Calculated properties

Within GGA-PBEsol, Ta5Hf2 (I4/mmm) is found to have a density of states within about 0.2 eV of the Fermi level of 1.447 states/eV per atom.
Within r2SCAN+SOC, Y$_{2}$Pt$_{3}$PdGa$_{2}$ (P3m1, #156) is found to have a density of states within about 0.2 eV of the Fermi level of 0.491 states/eV per atom.
Within r2SCAN+D3(BJ), MgBiF$_{6}$ (C2/m, #12) is found to have a density of states within about 0.2 eV of the Fermi level of 0.527 states/eV per atom.
SrBiSeS (R3m, #160) was studied in TPSS, where its density of states within about 0.2 eV of the Fermi level equals 0.515 states/eV per atom and its mean Fermi velocity equals 4.115 10⁵ m/s.
Hf$_{2}$Pd$_{3}$Ag (P4mm, #99) was studied in rMS-RPBEl, where its density of states within about 0.2 eV of the Fermi level equals 0.360 states/eV per atom.
Within rVV10, ditungsten trinitride (P6$_{3}$/mmc, #194) (uniaxially strained by +2.4% along [0001]) is found to have a density of states within about 0.2 eV of the Fermi level of 0.407 states/eV per atom, an energy relative to the unstrained cell of 1.910 meV/atom and a uniaxial stress, positive in tension of 1.966 GPa.
Zr$_{2}$Pt$_{2}$GaAl (P-6m2, #187) was studied in SG4, where its density of states within about 0.2 eV of the Fermi level equals 0.543 states/eV per atom.
Mn$_{3}$CoNi$_{4}$ (P4/mmm, #123) ((001) in-plane biaxial strain of -3%) was studied in TASK, where its density of states within about 0.2 eV of the Fermi level equals 0.530 states/eV per atom, its spin polarisation near the Fermi level equals -49.16 % and its largest spin moment on one atom equals 3.630 μB.
Within LDA, Mn2CoSi (F-43m) (on the lattice of Mn2CoZn) is found to have a density of states within about 0.2 eV of the Fermi level of 0.810 states/eV per atom, a mean Fermi velocity of 1.399 10⁵ m/s, a spin polarisation near the Fermi level of 90.87 % and a largest spin moment on one atom of 2.358 μB.
Within GGA-PBEsol, niobium hemicarbide (P-3m1, #164) ((11-20) in-plane biaxial strain of -1%) is found to have a density of states within about 0.2 eV of the Fermi level of 0.501 states/eV per atom, a mean Fermi velocity of 3.017 10⁵ m/s, an energy relative to the unstrained cell of 4.063 meV/atom and a mean in-plane stress, positive in tension of -4.741 GPa.
Within GGA-PBEsol, Hf2TiRu (P4/mmm) (+1.5% biaxial strain in the (001) plane) is found to have a density of states within about 0.2 eV of the Fermi level of 1.391 states/eV per atom, a mean Fermi velocity of 2.853 10⁵ m/s and a mean in-plane stress, positive in tension of 3.314 GPa.
Ti$_{5}$IrGa$_{2}$ (I4/mmm, #139) was studied in HSE, where its density of states within about 0.2 eV of the Fermi level equals 0.444 states/eV per atom, its shear modulus (Hill average) equals 74.60 GPa, its Young's modulus (Hill average) equals 192.9 GPa, its elastic constant C11 equals 263.3 GPa, its elastic constant C12 equals 100.1 GPa and its elastic constant C13 equals 121.1 GPa.
Ir3Te4 (R-3m) (+1.6% biaxial strain in the (11-20) plane) was studied in BLYP, where its density of states within about 0.2 eV of the Fermi level equals 0.949 states/eV per atom.
Within WC, Hf$_{5}$Cr (Cmmm, #65) (with the lattice vectors of Ti$_{5}$Cr) is found to have a density of states within about 0.2 eV of the Fermi level of 1.022 states/eV per atom.
Within GGA-PBEsol, Ag$_{8}$Ga (I4/mmm, #139) (remark: doubtful) is found to have a density of states within about 0.2 eV of the Fermi level of 0.300 states/eV per atom.
Within r²SCAN, CaScAu (P-62m) is found to have a density of states within about 0.2 eV of the Fermi level of 0.958 states/eV per atom.
Within PBEsol+U, PrAgAl$_{3}$ (I4mm, #107) ((100) in-plane biaxial strain of -0.75%) is found to have a density of states within about 0.2 eV of the Fermi level of 0.247 states/eV per atom, a spin polarisation near the Fermi level of -4.11 % and a largest spin moment on one atom of 1.926 μB.
Within HISS+SOC, La$_{2}$SnO$_{2}$ (I4/mmm, #139) is found to have a density of states within about 0.2 eV of the Fermi level of 0.194 states/eV per atom.
Ru$_{2}$RhAl$_{4}$ (R-3m, #166) was studied in HSE, where its density of states within about 0.2 eV of the Fermi level equals 0.240 states/eV per atom, its shear modulus (Hill average) equals 75.39 GPa, its Young's modulus (Hill average) equals 198.1 GPa, its elastic constant C11 equals 300.6 GPa, its elastic constant C12 equals 126.0 GPa and its elastic constant C13 equals 109.4 GPa.
Within LDA, TaV$_{2}$Ge$_{2}$ (P4/mbm, #127) (uniaxially strained by +1% along [100]) is found to have a density of states within about 0.2 eV of the Fermi level of 0.801 states/eV per atom, an energy relative to the unstrained cell of -1.124 meV/atom and a uniaxial stress, positive in tension of -0.127 GPa.
LaPd$_{4}$Al (Cmmm, #65) was studied in r2SCAN-L, where its density of states within about 0.2 eV of the Fermi level equals 0.330 states/eV per atom.
Within r2SCAN+rVV10, CoTe (P4/nmm) is found to have a density of states within about 0.2 eV of the Fermi level of 0.848 states/eV per atom and a mean Fermi velocity of 3.330 10⁵ m/s.
Within GGA-PBEsol, AgCuPS$_{4}$ (I-4, #82) ((001) in-plane biaxial strain of +1.5%) (remark: doubtful: the average over energy may be far from the value at the Fermi level itself, and can even change the other way) is found to have a density of states within about 0.2 eV of the Fermi level of 0.617 states/eV per atom.
Ba$_{3}$Ga$_{2}$Ge$_{2}$ (Immm, #71) ((001) in-plane biaxial strain of +1.2%) was studied in LDA, where its density of states within about 0.2 eV of the Fermi level equals 0.352 states/eV per atom.
FeZn6 (Fm-3m) (+3% biaxial strain in the (111) plane) was studied in r²SCAN, where its density of states within about 0.2 eV of the Fermi level equals 0.361 states/eV per atom, its spin polarisation near the Fermi level equals -9.15 %, its largest spin moment on one atom equals 2.317 μB, its energy relative to the unstrained cell equals 14.11 meV/atom and its mean in-plane stress, positive in tension equals 4.533 GPa.
Within vdW-DF2, In$_{5}$AsSb$_{4}$ (R-3m, #166) (under 2 GPa pressure) is found to have a density of states within about 0.2 eV of the Fermi level of 0.636 states/eV per atom.
Within TPSS, Ca$_{2}$Ir$_{4}$InSi$_{3}$ (P-4m2, #115) is found to have a density of states within about 0.2 eV of the Fermi level of 0.393 states/eV per atom.
Within r²SCAN, La2Pt2Pd4B (I4/mmm) (-2% biaxial strain in the (001) plane) is found to have a density of states within about 0.2 eV of the Fermi level of 0.365 states/eV per atom, an energy relative to the unstrained cell of 8.576 meV/atom and a mean in-plane stress, positive in tension of -4.104 GPa.
Within r2SCAN+rVV10, InB$_{4}$N$_{2}$Sb$_{3}$ (R3m, #160) is found to have a density of states within about 0.2 eV of the Fermi level of 0.161 states/eV per atom.
Within LDA, TiPd$_{2}$ (I4/mmm, #139) is found to have a density of states within about 0.2 eV of the Fermi level of 0.717 states/eV per atom and a mean Fermi velocity of 3.190 10⁵ m/s.
Within r²SCAN, YScTi$_{4}$Co$_{2}$ (Pm, #6) (under 2.5 GPa pressure) (remark: doubtful: the average over energy may be far from the value at the Fermi level itself, and can even change the other way) is found to have a density of states within about 0.2 eV of the Fermi level of 1.187 states/eV per atom.
NpMn2 (Fd-3m) was studied in r2SCAN+SOC, where its density of states within about 0.2 eV of the Fermi level equals 1.131 states/eV per atom, its largest spin moment on one atom equals 1.838 μB and its largest orbital moment on one atom, in size equals 0.035 μB. Measurements on NpMn2 (Laves phase, Fd-3m) find an ordered moment of 0.3 μB (polycrystal, for Np, 5 K, approximate, in applied field, neutron diffraction).